DFT results

a Ga vacancy near the interface of HfO2 on GaN(0001), 1.6 Å into the GaN from interface 2, the N face, (000-1), of GaN against HfO2, at a site bonded to 4 N by HSE06 hybrid DFT (remark: one site in one model; a metastable level; includes a wider rearrangement of the stack; not converged with the cell's size; this method missed its lab check) => vertical CTL from q = -2 to q = -3 with respect to the GaN VBM 2.43 eV, lattice relaxation energy following the vertical -2 → -3 transition 0.90 eV, vertical CTL from q = -3 to q = -2 with respect to the GaN VBM 1.00 eV, lattice relaxation energy following the vertical -3 → -2 transition 0.54 eV, offset ΔQ of the potential energy minima in the configuration coordinate diagram, -2/-3 2.9 amu^½ Å